Calculated properties

amorphous InGaZnO4, O atom (of a hydroxyl; neighbours Ga at 1.87 Å (which has 4 O), In at 2.21 Å (6 O); H at 0.991 Å; 0.99 Å from the defect) at interstitial H (charge +1; as a hydroxyl; nearest metals Ga at 2.4 Å, Ga at 2.5 Å, In at 2.5 Å, In at 2.6 Å and Zn at 3.3 Å)
functional: r2SCAN
remark: not checked against measurements; a learned potential made the glass; without the cell's charged background, about 0.2 eV higher per unit of positive charge; with the core hole its sign may differ
initial-state chemical shift of the O 1s binding energy from its mean in the defect-free film: 0.76 eV
ΔEB(O 1s, initial state) with respect to the same site in the defect-free cell: 1.34 eV